HfGe [Fm-3m] was studied in r²SCAN, where its 1D u_rms(Hf) at 298 K equals 0.071 Å and its 1D u_rms(Ge) at 298 K equals 0.069 Å. Within r²SCAN+U, NiO10U3 [P-1] is found to have a 1D u_rms(Ni) at 298 K of 0.072 Å, a 1D u_rms(U) at 298 K of 0.062 Å and a 1D u_rms(O) at 298 K of 0.100 Å. Within r²SCAN, PbPd2Tb2 [P4/mbm] is found to have a 1D u_rms(Tb) at 298 K of 0.097 Å, a 1D u_rms(Pd) at 298 K of 0.104 Å and a 1D u_rms(Pb) at 298 K of 0.102 Å. potassium tritelluride [Pnma] was studied in r²SCAN+rVV10, where its 1D u_rms(K) at 298 K equals 0.178 Å and its 1D u_rms(Te) at 298 K equals 0.150 Å.